First-principles data

cesium lithium aluminum arsenide CsLi2AlAs2 (No. 72) by r2SCAN+rVV10 => density ρ 3.88 g cm⁻³, decomposition energy (negative if stable) -13 meV atom⁻¹, cohesive energy 3.11 eV/atom